crystal & symmetry & system & functional & remark & Bader charge [e] & shortest Ta-N distance [Å] & atomic magnetic moment [μB] \\
\hline
(11$\bar{2}$0) N1 Ta1 surface & P$\bar{6}$m2 & stepped WC-type slab (16.1 Å thick, 2.88 × 10.17 Å lateral cell), one of its two surfaces, Ta at 0.54 Å depth below the top atom & r2SCAN & r2SCAN probably overstates the clean faces' magnetism & 1.60 & 2.037 & 0.39 \\